Calculated properties

Crystal	Space group	Case	Method	Remark	Result
monoclinic (P21/c) ZrO2 with Nb on 12.5% of the cation sites and compensating vacancies on 3.12% of the cation sites	-	stress-free, one quasi-random Zr27Nb4O64 cell	HSE06 on r2SCAN+rVV10 geometries	not checked against measurements	E_HOMO − E_HOMO(polar Pca2_1 phase), anion-aligned -0.09 eV; CBO with respect to the polar Pca21 phase, aligned at the anions 0.05 eV
amorphous 2:2:1 indium-gallium-zinc oxide	-	O atom (bonded to 2 Ga and 1 Zn at 1.84 to 1.97 Å), defect-free, quenched sample 2	DFT-r2SCAN	such values missed their lab check; a learned potential made the glass	oxygen-17 quadrupolar coupling C_Q 5.50 MHz; EFG tensor asymmetry 0.51
H/Si(110) (H-capped everywhere but the reacting site)	-	gain peak (mostly the Si-H stretch of SiH3 bonded to Ge) in the infrared difference spectrum (after less before, reacting groups only, field normal to the surface, 20 cm-1 line width) of the step SiH4(g) → SiH3* + H* (at two bonded surface atoms (bare Ge and bare Ge)), 1.3 nm² cell	r2SCAN+rVV10	not checked against measurements; this method's intensities are noisy on Si and Ge, and weak ones by twofold or more; the product may have lower forms	integrated absorption intensity A gained per cell, as for one IR line of equal height 34 km/mol
freestanding ZrO2 membrane with (010) faces and 6 cation layers, derived from the polar oIII polymorph (Pca2_1)	-	polar axis c, with 2 × (O replaced by 2 F) on each face per 27 Å² cell	PBEsol on r2SCAN+rVV10 geometries	not checked against measurements	relative energy of the parent bulk polymorph, referenced to bulk monoclinic P21/c 52.3 meV per cation
the gas-phase reaction ReCl2 → ReCl + Cl	-	-	CCSD(T)//PBE0-D3(BJ)	a ground state's spin is unsure	enthalpy of bond dissociation at 298 K 448.2 kJ/mol
initially bare monoclinic HfO2(-111), after replacing 10.7 O per nm² by S	-	reaction O(surface) + H2S(g) → S(surface) + H2O(g), 1.31 nm² cell	RPA@PBEsol//r2SCAN+rVV10	not checked against measurements; a rebuilt layer, which a real surface needn't reach	coverage-averaged reaction energy, 0 → this coverage 0.52 eV
a-InGaZnO4	-	O atom (bonded to 1 In, 1 Ga and 1 Zn; 3.31 Å from the defect) at an O vacancy holding two H (charge 0; as two H on metals; the missing O was bonded to 1 Ga and 2 Zn; nearest metals Zn at 1.5 Å, Zn at 2.7 Å, Zn at 2.8 Å, Zn at 3.5 Å and Ga at 3.5 Å)	DFT-r2SCAN	not checked against measurements; a learned potential made the glass; the structure isn't a minimum in HSE06; includes a lasting rearrangement of the glass; with the core hole its sign may differ	initial-state ΔBE(O 1s) vs. the O mean in the defect-free film -0.01 eV; O 1s binding energy shift without final-state effects, relative to the same atom in the absence of the defect -0.03 eV
CoH(PF3)4(ads) on CoSi2(111) with Si termination	-	-	optB88-vdW//rev-vdW-DF2	the same calculation in rev-vdW-DF2 missed its lab check on binding energies	Gibbs free energy change on adsorption (harmonic) at 200 °C and 10 Pa 0.63 eV; Gibbs free energy change on adsorption (harmonic) at 300 °C and 10 Pa 0.90 eV; Gibbs free energy change on adsorption (harmonic) at 400 °C and 10 Pa 1.17 eV
amorphous GaZnO_x (Ga/Zn = 5/1)	-	Ga atom (bonded to 4 O at 1.82 to 1.93 Å), defect-free, quenched sample 1	r2SCAN with semicore states	such values missed their lab check; a learned potential made the glass	⁷¹Ga NMR quadrupolar coupling parameter C_Q 28.7 MHz
perovskite (SrHfO3)_8 containing 4 substitutional Ca at Sr positions	-	one quasi-random cell, stress-free	DFT-PBEsol	not checked against measurements; the perovskite cell's tilts and polarity may come from its cation order	energy with respect to 0.5 SrHfO3 + 0.5 CaHfO3 in their perovskite phases 51.6 meV per formula unit
bare Cu(111) slab	-	adsorbed product of the step MoOCl4 → MoOCl3* + Cl*, coverage 1.14 per nm²	r2SCAN on r2SCAN+rVV10 geometries	may be in another magnetic state; the product may have lower forms	work function after adsorption 5.39 eV
Σ5 (210)[001] symmetric tilt grain boundary in CsCl-type RuAl containing interstitial O	-	most stable interstitial site, one solute atom per 1.19 nm²	DFT-r2SCAN	not checked against measurements	ΔE for moving the solute from an interstitial site in bulk RuAl to the segregation site (negative = downhill) -0.73 eV
pre-reaction complex of the gas-phase protolysis RhCl(PF3)2 + CH3OH → Rh(CH3O)(PF3)2 + HCl	-	singlet	r2SCAN-D4//ωB97X-D3(BJ)	not checked against measurements	enthalpy minus the summed enthalpies of the isolated reactants, all at 298 K -114.3 kJ/mol
In4AsP3	P-43m	Mg_{i} center, an ordered alloy, in the growth that favours it most, with chemical potentials relative to the elements of -0.88 eV for Mg	r2SCAN+rVV10 with HSE06 band edges	a lower state may be missing; not checked against measurements	formation energy (charge +2, Fermi level at VBM) -0.31 eV; formation energy ΔE_f with the Fermi level at the center of the bandgap 0.83 eV
a-Ga2O3	-	O atom (bonded to 3 Ga; 3.01 Å from the defect) at interstitial H (charge -1; as a hydroxyl; nearest metals Ga at 2.6 Å, Ga at 2.6 Å, Ga at 2.8 Å, Ga at 2.8 Å and Ga at 2.9 Å)	LAK on r2SCAN geometries	such values missed their lab check; a learned potential made the glass; metals trap two of the electrons, and in HSE06 such forms are almost never as stable as charge +1	oxygen-17 quadrupolar coupling C_Q 6.21 MHz
bare Ru(0001)	-	one impact of a neutral 35 eV Ar atom, incident along the normal, aimed at a point 0.1 Å from the middle of the widest gap between the top atoms, on a line that passes 1.46 Å from Ru at the top and 1.58 Å from Ru at the top, slab at 0 K, depths below the host's highest atom, negative above it	r2SCAN molecular dynamics	one trajectory, not a mean	distance from the impinging particle to its closest neighbor after 41 fs of simulation time 1.82 Å; distance from the impinging particle to its closest neighbor after 107.2 fs of simulation time 2.76 Å; distance from the impinging particle to its closest neighbor after 129.7 fs of simulation time 3.09 Å; distance from the impinging particle to its closest neighbor after 150.2 fs of simulation time 3.54 Å; distance from the impinging particle to its closest neighbor after 189.5 fs of simulation time 4.43 Å